First-principles data

r²SCAN+U gives Ni3BIO8 (R-3m) a largest atomic moment of 1.69 μB, a magnetisation of 0.00 T and a lead of parallel spins over the best other order of -3 meV per magnetic atom.

r2SCAN predicts that NbZrO4 (C2/m) has a density of 5.80 g/cm³, an energy above competing phases of 66 meV/atom and a cohesive energy of 7.12 eV/atom.

r2SCAN predicts that Al2ZnS4 (P2_1) has an electronic permittivity by r2SCAN of 3.97.

r²SCAN+U gives TiNiBaO4 (P-1) a magnetic moment of 0.0 μB per atom.